Computed values

crystal & symmetry & method & density [g/cm³] & states at Fermi level [per eV per atom] \\
\hline
Fe$_3$Al$_8$ & C2/c, #15 & DFT-r2SCAN & 4.29 & 0.27 \\